DFT results

## ZrO₂ with the monoclinic P21/c structure, Mg acceptors on 9.38% of the cation sublattice, O-site vacancies (4.69%) providing charge compensation, fully relaxed, single Zr₂₉Mg₃O₆₁ SQS
r²SCAN+rVV10 results
lattice parameter β of the monoclinic cell: 99.2 °
volume per cation: 34.84 Å³

## the aqueous cleavage of the Si-N bond of Si(NH2)2F-NHSiH3 (a cluster model of silicon nitride) by water, 3 further explicit waters, in pure water, an alternative to the lowest path found, associative path
ωB97M-V/SMD//B3LYP-D4 results
remark: this method missed its lab check; the vibrations don't confirm a saddle; ωB97M-V's Si-N barriers are far below those from measured etch rates
activation free energy at 25 °C (largest rise from the reactants or any earlier minimum): 64.3 kJ/mol